Simulation summary

Task: estimate the r²SCAN result for InNa3K2O4 (space group Pnnm).
Answer: average net Bader charge per K atom 0.81 e, average net Bader charge per Na atom 0.84 e, average net Bader charge per In atom 1.65 e and average net Bader charge per O atom -1.45 e

Q: What does r2SCAN+rVV10 give for Sc2Te3 (space group C2/m)?
A: The average net Bader charge per Sc atom is 1.69 e and the average net Bader charge per Te atom is -1.13 e.

Task: estimate the r²SCAN result for Al8Fe4Er (space group I4/mmm).
Answer: average net Bader charge per Er atom 1.46 e, average net Bader charge per Fe atom -2.02 e and average net Bader charge per Al atom 0.83 e

Task: estimate the r²SCAN result for Ni2Zr4S (space group C2/m).
Answer: average net Bader charge per Zr atom 1.27 e, average net Bader charge per Ni atom -1.70 e and average net Bader charge per S atom -1.71 e

Task: estimate the r2SCAN+U result for MoO2 (space group Fm-3m).
Answer: average net Bader charge per Mo atom 2.38 e and average net Bader charge per O atom -1.19 e

Q: What does r2SCAN+rVV10 give for C14H17NO3 (space group P-1)?
A: The average net Bader charge per C atom is 0.24 e, the average net Bader charge per H atom is 0.10 e, the average net Bader charge per O atom is -1.25 e and the average net Bader charge per N atom is -1.33 e.

Q: What does r2SCAN+rVV10 give for UKRb2S4 (space group P2/m)?
A: The average net Bader charge per Rb atom is 0.81 e, the average net Bader charge per K atom is 0.79 e, the average net Bader charge per U atom is 2.19 e and the average net Bader charge per S atom is -1.15 e.

Task: estimate the r2SCAN+U result for WMnF6 (space group R-3).
Answer: average net Bader charge per Mn atom 1.70 e, average net Bader charge per W atom 2.78 e and average net Bader charge per F atom -0.75 e

Task: estimate the r²SCAN result for Ga2Mn5B2 (space group Cmce).
Answer: average net Bader charge per Mn atom 0.48 e, average net Bader charge per Ga atom -0.27 e and average net Bader charge per B atom -0.93 e

Task: estimate the r²SCAN result for Bi2Ru2Y7 (space group Imm2).
Answer: average net Bader charge per Y atom 1.38 e, average net Bader charge per Ru atom -2.94 e and average net Bader charge per Bi atom -1.91 e

Task: estimate the r²SCAN result for Be3Ru2 (space group P4/mbm).
Answer: average net Bader charge per Ru atom -2.27 e and average net Bader charge per Be atom 1.52 e

Q: What does r²SCAN give for Co5Mn2V (space group I4/mmm)?
A: The average net Bader charge per V atom is 1.01 e, the average net Bader charge per Mn atom is 0.44 e and the average net Bader charge per Co atom is -0.38 e.